[LDA] SrCuNiZn2 intermetallic (Cmcm): density of states within about 0.2 eV of the Fermi level = 0.488 states/eV per atom
[r²SCAN] Ta2VN3 (P63/mmc): density of states within about 0.4 eV of the Fermi level = 0.369 states/eV per atom
[PET-OMat-S (machine-learned potential)] VMnAl2 intermetallic (F-43m), -3% uniaxial deformation along [110], cell otherwise fixed (remark: without LO-TO splitting): highest zone-center phonon = 425 cm-1
[MACE-MPA-0 (machine-learned potential)] B5In2Sb7 (R3m): lowest optical phonon at the zone centre (negative if imaginary) = 11.78 cm⁻¹
[r²SCAN] Sr2PtSe (strontium platinum selenide) (P4/mmm): mean distance to the nearest neighbour = 3.105 Å, lattice constant a = 4.391 Å, lattice constant c = 6.215 Å, mean distance from the Sr site to its 6 nearest neighbours = 3.106 Å
[HSE06] Sc2CO (R-3m): formation energy = -1.97 eV/atom
[r²SCAN] ordered Mg0.5Cd0.5S (P3m1), -1% uniaxial strain parallel to [1-100]: calculated smallest direct gap = 2.458 eV
[rVV10] HfSn2Te6 (hafnium tin telluride) (P-3m1): volume = 32.8 Å³/atom